With LDA, we obtain for orthorhombic K2MgBrClI2 (No. 71) (remark: doubtful: the cell and its end members may not have kept one structure) a mixing enthalpy with respect to I4/mmm K2MgCl2I2 and I4/mmm K2MgBr2I2 of 1.056 meV atom⁻¹.